Relaxed structures from a DFT study of interstitial H in amorphous In-Ge oxide (In:Ge = 5:1)

They can include metastable forms and reference structures, such as a clean host or a free molecule. Learned potentials proposed many of the starting structures, and made any amorphous part.

A periodic cell (Ge10HIn50O95, charge +1), relaxed in r2SCAN:
156
Lattice="12.7206 0 0 0 12.7206 0 0 0 12.7206" pbc="T T T"
In 6.078 6.383 0.32
O 8.187 7.009 0.254
O 9.624 4.521 0.466
O 6.701 4.372 0.552
O 4.743 11.723 0.678
O 0.707 9.636 0.848
Ge 9.95 12.093 0.774
O 11.754 6.87 0.871
In 0.397 11.87 0.87
In 6.809 12.44 0.915
Ge 9.99 2.753 0.995
O 5.842 8.357 0.986
In 11.356 8.967 1.1
In 7.982 9.058 1.146
O 0.469 1.216 1.201
O 10.314 0.93 1.538
In 9.744 6.224 1.637
O 8.376 2.459 1.702
O 11.174 11.069 1.737
O 4.226 3.217 1.827
O 1.478 4.035 1.821
In 3.177 5.398 1.86
O 8.591 11.342 1.852
Ge 7.498 3.923 2.046
O 3.042 0.642 2.053
O 11.242 3.266 2.14
H 5.043 3.136 2.386
O 5.379 6.103 2.36
O 9.528 8.21 2.366
O 3.789 9.876 2.513
O 2.84 7.333 2.607
In 11.925 1.385 2.825
In 1.76 9.257 2.759
O 8.371 5.155 2.943
In 4.999 8.195 2.939
In 4.224 11.876 2.877
O 0.851 11.418 3.004
O 6.222 12.579 3.011
In 2.684 2.494 3.123
O 12.245 8.752 3.138
O 6.317 3.322 3.258
In 12.603 4.416 3.278
O 7.108 9.132 3.355
O 10.853 6.133 3.551
In 7.869 11.053 3.807
O 3.26 4.667 3.918
In 11.537 10.851 3.898
O 0.72 2.379 3.98
In 5.335 5.061 4.124
O 0.634 6.14 4.199
Ge 12.029 7.32 4.192
O 11.281 0.228 4.375
In 6.977 1.562 4.365
In 8.713 8.079 4.368
O 9.751 9.979 4.644
In 2.632 6.683 4.703
In 1.495 12.537 4.671
O 3.114 1.311 4.803
O 8.761 2.68 4.782
O 4.833 7.168 4.828
O 1.755 8.592 4.787
O 3.23 11.349 4.799
In 9.55 4.605 4.855
O 11.474 3.85 4.96
O 8.075 12.635 4.971
O 8.699 6.393 5.601
O 5.595 10.461 5.594
O 0.099 11.06 5.636
In 9.713 0.972 5.696
O 11.646 8.008 5.756
O 5.664 2.002 5.89
In 12.691 2.492 6.005
O 5.795 4.87 6.078
Ge 4.014 10.913 6.271
O 8.052 8.977 6.373
In 0.666 9.194 6.407
O 1.08 0.724 6.512
O 3.038 6.171 6.703
In 3.291 1.442 6.871
In 5.048 6.74 6.902
In 10.108 9.609 6.897
Ge 6.632 9.817 6.893
Ge 5.837 3.339 6.981
O 10.077 11.723 6.954
O 11.193 1.566 7.098
O 2.913 9.75 7.077
O 8.291 1.348 7.263
In 12.106 12.277 7.316
O 0.409 3.988 7.414
O 10.001 4.625 7.394
O 4.157 12.216 7.46
O 5.45 8.753 7.612
O 4.278 3.128 7.783
In 8.684 6.455 7.772
O 11.986 9.86 7.939
O 6.892 11.085 8.034
O 7.145 3.746 8.057
Ge 11.614 4.509 8.175
In 1.7 5.696 8.155
O 1.271 7.977 8.179
O 6.591 6.484 8.321
O 9.996 7.978 8.282
In 9.079 2.806 8.45
In 8.595 12.379 8.387
O 2.309 1.614 8.727
O 12.364 6.008 8.672
Ge 2.682 8.975 8.684
In 11.929 7.995 9.128
O 3.728 7.682 9.245
In 5.186 11.941 9.367
O 12.433 12.369 9.418
O 11.042 3.484 9.503
O 9.436 10.843 9.599
O 9.574 1.069 9.72
In 5.871 8.166 9.659
In 3.396 2.98 9.826
O 2.631 4.963 9.821
O 2.215 10.23 9.77
In 6.729 4.877 9.882
O 8.697 5.869 9.944
In 1.719 0.098 10.085
O 7.049 12.64 10.052
O 7.738 8.724 10.276
O 8.217 3.381 10.437
O 5.396 10.14 10.415
In 11.268 10.872 10.426
O 3.817 0.224 10.536
O 5.275 3.523 10.531
In 11.411 1.336 10.598
O 12.303 9.171 10.831
In 7.772 10.725 10.848
O 0.613 1.71 11.05
O 5.641 6.496 10.959
O 11.036 6.537 10.99
In 9.991 4.47 11.115
In 3.317 6.508 11.123
In 7.934 1.49 11.225
In 9.169 7.607 11.159
O 1.185 7.032 11.548
In 1.554 9.376 11.656
O 10.208 2.384 12.008
O 3.388 8.492 12.039
O 1.8 11.752 12.043
O 3.036 2.455 12.059
O 12.456 4.49 12.058
Ge 12.444 6.229 12.073
O 11.296 12.122 12.14
O 8.629 12.509 12.323
O 9.772 9.307 12.426
In 4.882 9.83 12.508
In 3.417 0.407 12.644
O 6.257 1.457 12.583
In 5.014 3.237 12.558
In 0.99 2.914 12.719
O 4.002 5.342 12.712
O 6.937 10.471 12.707

A periodic cell (Ge10HIn50O95, charge +1), relaxed in HSE06:
156
Lattice="12.7206 0 0 0 12.7206 0 0 0 12.7206" pbc="T T T"
In 1.006 2.898 0.019
In 6.066 6.383 0.318
O 8.171 7.004 0.265
O 9.633 4.527 0.469
O 6.686 4.375 0.556
O 4.739 11.69 0.667
O 0.701 9.636 0.843
Ge 9.945 12.106 0.782
O 11.744 6.882 0.861
In 0.388 11.865 0.883
In 6.8 12.422 0.896
Ge 9.995 2.763 0.999
O 5.837 8.358 0.986
In 7.985 9.05 1.145
In 11.352 8.968 1.119
O 0.482 1.205 1.225
O 10.319 0.941 1.538
In 9.748 6.228 1.634
O 8.386 2.481 1.705
O 11.177 11.076 1.741
O 4.228 3.217 1.832
O 1.496 4.014 1.845
O 8.602 11.328 1.836
In 3.175 5.394 1.863
Ge 7.502 3.936 2.037
O 3.086 0.644 2.065
O 11.25 3.266 2.141
H 5.043 3.143 2.383
O 5.384 6.107 2.36
O 9.517 8.197 2.376
O 2.844 7.329 2.603
O 3.786 9.87 2.563
In 11.925 1.392 2.826
In 1.764 9.25 2.756
O 8.383 5.156 2.933
In 4.99 8.186 2.931
In 4.242 11.861 2.874
O 0.86 11.422 3.014
O 6.233 12.561 2.985
In 2.683 2.489 3.129
O 12.259 8.749 3.13
O 6.328 3.336 3.248
In 12.61 4.409 3.285
O 7.119 9.15 3.354
O 10.875 6.127 3.529
In 7.889 11.063 3.782
O 3.27 4.68 3.911
In 11.553 10.869 3.895
O 0.707 2.388 3.988
In 5.33 5.059 4.115
O 0.647 6.142 4.172
Ge 12.041 7.313 4.171
In 7.009 1.584 4.344
O 11.28 0.233 4.363
In 8.707 8.094 4.366
O 9.776 9.982 4.632
In 2.637 6.685 4.697
In 1.501 12.54 4.685
O 3.073 1.35 4.836
O 8.78 2.694 4.795
In 9.558 4.616 4.835
O 4.834 7.16 4.82
O 1.774 8.595 4.78
O 3.254 11.398 4.821
O 8.109 12.659 4.909
O 11.48 3.878 4.97
O 8.724 6.404 5.593
O 5.591 10.473 5.629
O 0.107 11.074 5.635
In 9.718 0.974 5.697
O 11.674 8.004 5.729
O 5.703 2.008 5.856
In 12.682 2.506 6.007
O 5.772 4.859 6.069
O 8.058 9.013 6.345
Ge 4.019 10.934 6.289
In 0.672 9.2 6.378
O 1.072 0.732 6.523
O 3.035 6.174 6.698
In 3.246 1.43 6.9
In 5.049 6.731 6.887
In 10.118 9.613 6.859
Ge 6.638 9.818 6.901
Ge 5.828 3.325 6.961
O 10.08 11.716 6.971
O 11.204 1.551 7.076
O 2.93 9.772 7.099
O 8.319 1.334 7.272
In 12.104 12.28 7.32
O 0.382 3.998 7.426
O 9.99 4.628 7.428
O 4.165 12.231 7.478
O 5.484 8.723 7.606
O 4.28 3.087 7.768
In 8.69 6.455 7.771
O 11.992 9.851 7.891
O 6.904 11.073 8.046
O 7.115 3.719 8.059
In 1.686 5.71 8.14
O 1.276 7.98 8.146
Ge 11.6 4.522 8.201
O 10.001 7.98 8.235
O 6.595 6.461 8.302
In 8.604 12.374 8.399
In 9.054 2.81 8.455
O 12.358 6.024 8.677
Ge 2.676 8.968 8.683
O 2.314 1.626 8.771
In 11.926 8.021 9.075
O 3.731 7.692 9.246
In 5.182 11.938 9.383
O 12.426 12.37 9.423
O 11.028 3.497 9.519
In 5.886 8.143 9.646
O 9.435 10.867 9.638
O 9.566 1.082 9.726
In 3.394 3.02 9.817
O 2.636 4.991 9.796
O 2.189 10.185 9.79
In 6.717 4.872 9.869
O 8.675 5.864 9.947
In 1.697 0.131 10.126
O 7.044 12.626 10.055
O 7.751 8.698 10.27
O 8.193 3.365 10.434
O 5.42 10.123 10.402
In 11.266 10.885 10.445
O 5.251 3.551 10.544
O 3.794 0.159 10.553
In 11.39 1.353 10.606
O 12.277 9.167 10.787
In 7.749 10.697 10.824
O 5.64 6.496 10.957
O 11.006 6.478 11.019
O 0.578 1.711 11.076
In 9.945 4.464 11.116
In 3.311 6.517 11.124
In 7.923 1.475 11.223
In 9.165 7.586 11.184
O 1.167 7.039 11.547
In 1.526 9.34 11.654
O 10.204 2.4 12.015
O 3.379 8.498 12.034
O 3.04 2.429 12.058
O 12.524 4.494 12.1
Ge 12.435 6.22 12.078
O 1.774 11.773 12.06
O 11.277 12.115 12.153
O 8.617 12.533 12.35
O 9.776 9.264 12.45
In 4.893 9.813 12.482
O 6.252 1.45 12.577
In 5.009 3.223 12.562
In 3.412 0.381 12.653
O 3.988 5.356 12.715
O 6.95 10.457 12.692

A periodic cell (Ge10HIn50O95, charge -1), relaxed in r2SCAN:
156
Lattice="12.7206 0 0 0 12.7206 0 0 0 12.7206" pbc="T T T"
In 4.962 3.302 0.039
O 8.192 7.127 0.176
In 6.038 6.44 0.317
O 9.709 4.648 0.412
O 6.728 4.475 0.533
O 4.657 11.658 0.585
O 11.831 6.937 0.84
O 0.724 9.67 0.8
Ge 9.901 12.197 0.818
In 0.473 11.907 0.906
Ge 10.005 2.878 0.998
O 5.846 8.402 0.991
In 11.374 9.069 1.013
In 6.742 12.414 1.043
In 7.946 9.114 1.142
O 0.461 1.239 1.208
In 9.815 6.362 1.536
O 10.254 1.028 1.598
O 8.386 2.675 1.669
O 1.421 4.067 1.737
O 11.246 11.179 1.714
O 8.682 11.255 1.832
In 3.139 5.36 1.851
O 3.142 0.635 2.031
O 4.214 3.457 1.979
Ge 7.52 4.142 2.064
O 9.645 8.384 2.13
O 11.256 3.353 2.167
O 5.353 6.157 2.374
O 3.703 9.723 2.475
H 6.473 1.106 2.564
O 2.72 7.247 2.607
In 1.714 9.164 2.723
In 11.905 1.43 2.815
O 6.151 11.439 2.839
In 4.136 11.709 2.805
O 8.512 5.358 2.867
In 5.066 8.191 2.989
O 0.916 11.423 3
In 2.836 2.457 3.137
O 12.248 8.826 3.125
In 0.042 4.359 3.286
O 6.568 3.65 3.435
O 7.237 8.844 3.369
O 10.599 6.524 3.741
In 7.898 10.87 3.83
In 11.55 10.87 3.866
O 0.772 2.342 3.969
O 3.054 4.667 4.019
In 5.147 4.964 4.081
O 0.521 6.179 4.148
In 7.114 1.696 4.152
Ge 12.031 7.443 4.244
In 8.874 7.888 4.285
O 11.341 0.241 4.374
O 9.793 9.887 4.608
In 2.559 6.674 4.71
In 1.477 12.547 4.686
O 8.113 12.649 4.725
O 8.925 2.672 4.752
O 4.743 7.141 4.836
O 1.644 8.552 4.784
O 3.194 11.302 4.78
O 3.102 1.291 4.868
O 11.551 3.952 4.937
In 9.581 4.625 4.866
O 5.594 10.409 5.599
O 0.082 11.078 5.636
In 9.685 0.89 5.67
O 5.817 2.018 5.74
O 8.603 6.315 5.668
O 11.675 8.077 5.835
In 12.648 2.462 5.979
O 5.587 4.797 6.095
Ge 4.013 10.886 6.232
O 8.073 8.985 6.362
In 0.685 9.247 6.444
O 1.042 0.703 6.55
O 2.976 6.192 6.723
In 3.195 1.409 6.931
Ge 5.901 3.258 6.928
In 5.022 6.686 6.885
In 10.113 9.571 6.869
Ge 6.641 9.78 6.899
O 10.028 11.697 6.924
O 2.93 9.697 7.037
O 11.158 1.537 7.08
O 8.277 1.333 7.233
O 0.403 3.949 7.397
O 10.017 4.606 7.354
O 4.108 12.186 7.431
In 12.057 12.235 7.376
O 5.457 8.703 7.596
In 8.669 6.423 7.786
O 4.447 2.854 7.864
O 11.966 9.888 7.931
O 7.184 3.757 8.021
O 6.856 11.074 8.028
Ge 11.612 4.489 8.146
In 1.691 5.644 8.177
O 1.266 7.996 8.201
O 6.563 6.43 8.325
O 9.999 7.959 8.309
In 9.079 2.779 8.449
In 8.558 12.39 8.38
O 12.366 5.992 8.643
Ge 2.705 8.959 8.665
O 2.208 1.705 8.755
In 11.951 8 9.122
O 3.728 7.65 9.221
In 5.102 11.93 9.329
O 11.018 3.469 9.463
O 12.345 12.315 9.487
In 5.854 8.118 9.626
O 9.371 10.883 9.592
O 2.349 10.271 9.721
O 9.474 1.078 9.756
O 2.716 4.91 9.782
In 3.491 2.901 9.88
In 6.721 4.841 9.902
O 8.711 5.842 9.929
O 6.954 12.658 10.023
In 1.625 0.169 10.102
O 7.727 8.707 10.161
O 3.775 0.327 10.441
O 5.402 10.133 10.371
O 8.204 3.365 10.477
In 11.111 10.764 10.607
In 11.311 1.242 10.665
O 5.32 3.493 10.673
In 7.654 10.703 10.742
O 12.429 9.225 10.752
O 11.07 6.606 10.947
O 5.646 6.493 10.95
O 0.518 1.719 11.061
In 10.037 4.47 11.082
In 3.305 6.493 11.093
In 9.18 7.638 11.07
In 7.697 1.515 11.243
O 1.208 7.045 11.462
In 1.615 9.472 11.61
O 10.327 2.484 12.045
O 12.473 4.536 11.969
Ge 12.473 6.27 12.031
O 3.398 8.493 11.984
O 1.807 11.796 12.014
O 3.005 2.487 12.075
O 9.96 9.408 12.134
O 11.173 12.21 12.142
In 4.896 9.806 12.474
O 8.504 12.718 12.476
In 3.546 0.478 12.58
O 5.989 1.381 12.592
O 6.965 10.493 12.642
In 0.948 2.928 12.693
O 3.997 5.405 12.701

A periodic cell (Ge10HIn50O95, charge -1), relaxed in HSE06:
156
Lattice="12.7206 0 0 0 12.7206 0 0 0 12.7206" pbc="T T T"
In 4.94 3.312 0.029
O 8.185 7.126 0.175
In 6.027 6.443 0.315
O 9.722 4.656 0.413
O 6.705 4.479 0.547
O 4.649 11.615 0.584
O 11.811 6.947 0.828
O 0.729 9.66 0.81
Ge 9.894 12.218 0.825
Ge 10.013 2.889 1.001
O 5.859 8.412 0.981
In 11.376 9.072 1.03
In 0.511 11.897 0.955
In 6.724 12.408 1.026
In 7.958 9.117 1.117
O 0.471 1.224 1.229
In 9.808 6.368 1.533
O 10.27 1.043 1.596
O 8.395 2.69 1.657
O 11.269 11.196 1.706
O 1.428 4.034 1.766
In 3.127 5.347 1.848
O 8.709 11.227 1.807
O 3.182 0.622 2.037
O 4.189 3.452 1.958
Ge 7.519 4.141 2.06
O 9.639 8.383 2.118
O 11.262 3.352 2.17
O 5.351 6.177 2.367
H 6.488 1.125 2.576
O 2.682 7.218 2.595
O 3.717 9.698 2.553
In 1.726 9.13 2.718
In 11.907 1.434 2.817
O 6.169 11.462 2.824
In 4.151 11.685 2.804
O 8.52 5.348 2.857
In 5.109 8.194 2.993
O 0.938 11.426 3.026
In 2.834 2.448 3.131
O 12.262 8.827 3.127
In 0.039 4.352 3.294
O 6.56 3.659 3.424
O 7.255 8.863 3.366
O 10.594 6.546 3.732
In 7.926 10.89 3.798
In 11.575 10.883 3.862
O 0.758 2.347 3.981
O 3.08 4.678 4.01
In 5.155 4.979 4.067
O 0.513 6.175 4.147
In 7.12 1.704 4.163
Ge 12.032 7.442 4.232
In 8.887 7.907 4.28
O 11.33 0.238 4.355
O 9.816 9.897 4.587
In 2.563 6.669 4.696
In 1.493 12.554 4.707
O 8.132 12.652 4.712
O 8.92 2.681 4.765
O 4.75 7.135 4.824
O 1.664 8.546 4.782
O 3.226 11.351 4.801
O 3.072 1.332 4.889
O 11.542 3.962 4.938
In 9.575 4.628 4.862
O 5.601 10.428 5.633
O 0.095 11.094 5.639
In 9.689 0.89 5.668
O 8.629 6.331 5.663
O 5.844 2.01 5.756
O 11.692 8.089 5.815
In 12.642 2.471 5.98
O 5.604 4.795 6.078
Ge 4.026 10.906 6.25
O 8.09 9.021 6.34
In 0.696 9.255 6.419
O 1.045 0.714 6.562
O 2.98 6.188 6.711
In 10.129 9.576 6.841
Ge 5.878 3.261 6.924
In 5.027 6.673 6.864
Ge 6.656 9.78 6.904
O 10.038 11.69 6.942
In 3.172 1.409 6.953
O 11.174 1.514 7.052
O 2.951 9.719 7.052
O 8.314 1.325 7.248
O 0.375 3.956 7.403
O 10.001 4.612 7.366
O 4.124 12.201 7.445
In 12.061 12.238 7.386
O 5.495 8.671 7.579
O 4.407 2.884 7.836
In 8.677 6.428 7.784
O 11.978 9.879 7.895
O 7.144 3.716 8.047
O 6.877 11.052 8.052
Ge 11.593 4.505 8.154
In 1.679 5.656 8.151
O 1.276 7.999 8.169
O 6.567 6.401 8.307
O 10.008 7.96 8.275
In 8.574 12.388 8.389
In 9.053 2.783 8.47
O 12.361 6.008 8.623
Ge 2.704 8.953 8.661
O 2.231 1.698 8.796
In 11.956 8.018 9.079
O 3.732 7.658 9.22
In 5.091 11.921 9.341
O 10.99 3.491 9.462
O 12.338 12.31 9.497
In 5.863 8.08 9.604
O 9.364 10.897 9.621
O 2.336 10.237 9.732
O 9.457 1.089 9.77
O 2.695 4.948 9.767
In 3.463 2.959 9.87
In 6.712 4.835 9.899
O 8.698 5.828 9.926
O 6.941 12.641 10.028
In 1.605 0.189 10.148
O 7.736 8.661 10.147
O 5.413 10.104 10.345
O 3.747 0.245 10.466
O 8.174 3.349 10.498
In 11.094 10.745 10.632
In 11.283 1.219 10.693
O 5.286 3.517 10.67
O 12.423 9.224 10.713
In 7.617 10.655 10.68
O 5.646 6.489 10.951
O 11.056 6.559 10.956
O 0.479 1.712 11.084
In 10.007 4.463 11.086
In 3.284 6.513 11.098
In 9.184 7.612 11.083
In 7.658 1.498 11.241
O 1.194 7.06 11.473
In 1.598 9.47 11.611
O 12.535 4.544 12.005
Ge 12.467 6.267 12.035
O 3.39 8.509 11.982
O 1.782 11.792 12.035
O 2.995 2.469 12.058
O 10.356 2.511 12.053
O 9.986 9.367 12.132
O 11.098 12.205 12.128
In 4.916 9.792 12.441
O 8.468 0.08 12.551
In 3.584 0.472 12.581
O 5.925 1.368 12.581
O 6.99 10.493 12.604
In 0.951 2.91 12.708
O 3.979 5.423 12.699

A periodic cell (Ge10HIn50O95, charge +1), relaxed in r2SCAN:
156
Lattice="12.7206 0 0 0 12.7206 0 0 0 12.7206" pbc="T T T"
In 0.998 2.906 0.037
O 8.177 6.998 0.244
In 6.067 6.362 0.324
O 9.636 4.53 0.445
O 6.691 4.35 0.56
O 4.715 11.627 0.708
O 0.708 9.659 0.824
In 0.418 11.89 0.831
Ge 9.954 12.114 0.763
O 11.747 6.879 0.852
In 6.814 12.402 0.927
Ge 9.989 2.761 0.97
O 5.849 8.343 0.984
In 7.982 9.039 1.134
In 11.353 8.978 1.074
O 0.623 1.205 1.309
O 10.363 0.942 1.515
O 8.347 2.416 1.583
In 9.732 6.215 1.624
O 11.2 11.085 1.726
O 1.343 4.133 1.838
In 3.107 5.401 1.848
O 8.617 11.334 1.833
O 4.077 3.414 1.925
O 3.458 0.828 2.056
H 4.225 1.438 2.056
Ge 7.473 3.856 2.053
O 11.202 3.272 2.16
O 5.381 6.092 2.366
O 9.53 8.204 2.35
O 2.804 7.323 2.608
O 3.793 9.812 2.56
In 1.753 9.246 2.742
In 11.942 1.412 2.82
O 8.401 5.088 2.915
In 5.015 8.138 2.948
In 4.291 11.755 2.912
O 0.942 11.452 2.967
O 6.243 12.519 3.012
O 12.246 8.776 3.121
In 2.644 2.716 3.266
O 6.376 3.24 3.294
In 12.521 4.485 3.3
O 7.117 9.125 3.342
O 10.847 6.161 3.54
In 7.92 11.03 3.798
In 11.556 10.858 3.871
O 0.68 2.432 4.01
O 3.138 4.725 4.03
In 5.236 4.876 4.014
Ge 12.011 7.357 4.195
O 0.601 6.18 4.268
O 11.311 0.231 4.362
In 6.976 1.535 4.409
In 8.713 8.063 4.352
O 9.763 9.979 4.61
In 2.619 6.727 4.731
In 1.472 12.562 4.683
O 3.056 1.365 4.815
O 8.783 2.634 4.77
In 9.496 4.582 4.843
O 4.808 7.138 4.81
O 1.746 8.635 4.786
O 3.23 11.397 4.787
O 11.435 3.888 4.996
O 8.079 12.604 4.98
O 8.693 6.388 5.597
O 5.571 10.451 5.572
O 0.097 11.065 5.617
In 9.722 0.947 5.692
O 11.611 8.066 5.747
O 5.638 1.947 5.923
In 12.658 2.501 6.014
O 5.78 4.805 5.991
O 8.056 8.992 6.334
Ge 3.997 10.913 6.254
In 0.658 9.207 6.414
O 1.065 0.724 6.534
O 3.042 6.204 6.732
In 5.085 6.684 6.835
In 3.248 1.453 6.897
In 10.113 9.597 6.871
Ge 6.621 9.801 6.859
O 10.073 11.712 6.945
Ge 5.815 3.323 6.969
O 11.183 1.548 7.106
O 2.905 9.757 7.073
O 8.281 1.342 7.247
In 12.102 12.265 7.319
O 0.394 3.981 7.42
O 9.969 4.615 7.407
O 4.137 12.222 7.429
O 5.46 8.717 7.576
O 4.262 3.139 7.791
In 8.684 6.44 7.777
O 11.98 9.877 7.944
O 6.884 11.075 7.998
O 7.103 3.72 8.073
Ge 11.594 4.51 8.165
In 1.693 5.682 8.15
O 1.258 7.984 8.176
O 6.587 6.441 8.296
O 9.994 7.974 8.268
In 8.591 12.379 8.378
In 9.045 2.798 8.456
O 12.351 6.011 8.646
Ge 2.673 8.973 8.68
O 2.263 1.673 8.751
In 11.921 7.991 9.135
O 3.725 7.701 9.257
In 5.198 11.893 9.287
O 12.421 12.383 9.42
O 11.028 3.474 9.488
In 5.875 8.131 9.618
O 9.42 10.849 9.594
O 9.526 1.072 9.726
In 3.426 2.994 9.845
O 2.637 4.966 9.816
O 2.208 10.23 9.766
In 6.702 4.851 9.908
O 8.685 5.839 9.943
O 7.024 12.62 10.042
In 1.695 0.149 10.107
O 7.744 8.697 10.234
O 3.839 0.228 10.397
O 5.416 10.12 10.388
In 11.258 10.877 10.407
O 8.186 3.356 10.466
In 11.38 1.356 10.562
O 5.271 3.509 10.644
O 12.289 9.183 10.83
In 7.752 10.693 10.817
O 5.65 6.494 10.951
O 11.036 6.537 10.971
O 0.564 1.689 11.112
In 9.991 4.457 11.105
In 3.304 6.523 11.103
In 7.797 1.489 11.227
In 9.16 7.585 11.153
O 1.169 7.05 11.516
In 1.549 9.375 11.639
O 3.019 2.412 12.05
O 10.265 2.414 11.997
O 12.485 4.491 12.028
O 3.372 8.488 12.044
O 1.88 11.807 12.048
Ge 12.444 6.226 12.062
O 11.28 12.118 12.13
O 9.758 9.299 12.41
O 8.593 12.584 12.354
In 3.654 0.396 12.472
In 4.9 9.777 12.475
O 6.014 1.352 12.594
In 4.903 3.309 12.712
O 3.979 5.404 12.704
O 6.948 10.461 12.687

A periodic cell (Ge10HIn50O95, charge +1), relaxed in HSE06:
156
Lattice="12.7206 0 0 0 12.7206 0 0 0 12.7206" pbc="T T T"
In 1.017 2.891 0.062
In 6.058 6.362 0.32
O 8.164 6.995 0.255
O 9.64 4.535 0.456
O 6.674 4.354 0.567
O 4.716 11.6 0.682
O 11.742 6.893 0.844
O 0.707 9.659 0.813
In 0.421 11.889 0.849
Ge 9.95 12.13 0.775
In 6.803 12.382 0.902
Ge 9.988 2.771 0.985
O 5.846 8.343 0.982
In 7.988 9.034 1.131
In 11.351 8.98 1.094
O 0.6 1.201 1.317
O 10.357 0.953 1.527
O 8.355 2.446 1.611
In 9.739 6.222 1.622
O 11.21 11.095 1.729
O 8.632 11.306 1.81
O 4.056 3.368 1.911
O 1.361 4.118 1.874
In 3.121 5.382 1.853
H 4.165 1.453 2.04
Ge 7.476 3.884 2.05
O 3.45 0.789 2.055
O 11.204 3.274 2.169
O 5.383 6.09 2.363
O 9.521 8.193 2.361
O 2.815 7.313 2.602
O 3.792 9.811 2.591
In 1.761 9.239 2.736
In 11.939 1.423 2.826
O 8.408 5.106 2.911
In 5.003 8.131 2.935
In 4.312 11.747 2.897
O 0.944 11.453 2.98
O 6.258 12.492 2.977
O 12.265 8.774 3.113
In 2.645 2.735 3.301
O 6.387 3.278 3.297
In 12.525 4.485 3.305
O 7.128 9.144 3.337
O 10.877 6.157 3.517
In 7.94 11.043 3.769
In 11.572 10.879 3.866
O 0.671 2.438 4.024
O 3.174 4.733 4.021
In 5.259 4.907 4.03
O 0.617 6.184 4.249
Ge 12.026 7.354 4.175
In 8.703 8.081 4.349
O 11.308 0.239 4.354
In 7.013 1.572 4.386
O 9.785 9.988 4.594
In 2.627 6.726 4.721
In 1.484 12.569 4.69
O 3.028 1.397 4.848
O 8.8 2.661 4.8
In 9.51 4.601 4.83
O 4.817 7.132 4.804
O 1.772 8.637 4.777
O 3.257 11.44 4.795
O 8.115 12.641 4.903
O 11.443 3.917 5.005
O 8.717 6.404 5.589
O 5.569 10.461 5.604
O 0.108 11.083 5.613
In 9.727 0.951 5.696
O 11.638 8.07 5.718
O 5.684 1.956 5.89
In 12.648 2.517 6.02
O 5.756 4.802 6.008
O 8.062 9.032 6.306
Ge 4.002 10.935 6.262
In 0.671 9.218 6.38
O 1.059 0.731 6.54
O 3.036 6.199 6.721
In 5.075 6.68 6.833
In 10.127 9.602 6.826
In 3.205 1.439 6.928
Ge 6.627 9.803 6.865
Ge 5.809 3.306 6.957
O 10.077 11.705 6.961
O 11.194 1.534 7.086
O 2.922 9.783 7.093
O 8.309 1.326 7.261
In 12.102 12.267 7.324
O 0.365 3.994 7.435
O 9.962 4.623 7.44
O 4.148 12.237 7.438
O 5.493 8.691 7.571
O 4.267 3.088 7.782
In 8.687 6.442 7.778
O 11.989 9.871 7.889
O 6.894 11.065 8.012
O 7.079 3.692 8.08
In 1.679 5.695 8.136
O 1.264 7.984 8.134
Ge 11.58 4.526 8.198
O 9.999 7.976 8.216
O 6.59 6.421 8.282
In 8.605 12.373 8.393
In 9.025 2.799 8.464
O 12.346 6.026 8.662
Ge 2.668 8.961 8.675
O 2.264 1.683 8.791
In 11.92 8.022 9.068
O 3.729 7.701 9.247
In 5.197 11.89 9.295
O 12.41 12.38 9.428
O 11.009 3.487 9.508
In 5.887 8.106 9.606
O 9.418 10.869 9.634
O 9.522 1.083 9.735
In 3.418 3.026 9.839
O 2.643 4.992 9.788
O 2.181 10.17 9.791
In 6.69 4.844 9.897
O 8.661 5.833 9.946
O 7.021 12.603 10.045
In 1.668 0.185 10.147
O 7.759 8.661 10.222
O 3.813 0.161 10.405
O 5.437 10.099 10.373
In 11.253 10.887 10.434
O 8.159 3.338 10.467
In 11.358 1.369 10.584
O 5.245 3.536 10.649
O 12.26 9.17 10.78
In 7.72 10.654 10.78
O 5.646 6.492 10.949
O 11.002 6.466 11.006
O 0.529 1.7 11.132
In 9.938 4.449 11.114
In 3.304 6.521 11.103
In 7.786 1.471 11.224
In 9.16 7.563 11.177
O 1.152 7.048 11.517
In 1.517 9.31 11.634
O 3.02 2.39 12.039
O 10.255 2.431 12.013
O 3.37 8.483 12.032
O 12.557 4.491 12.077
Ge 12.434 6.212 12.069
O 1.856 11.845 12.063
O 11.256 12.114 12.143
O 9.769 9.253 12.431
O 8.58 12.624 12.393
In 3.644 0.373 12.469
In 4.908 9.759 12.451
O 6.01 1.345 12.581
In 4.899 3.293 12.711
O 3.971 5.404 12.708
O 6.963 10.444 12.664
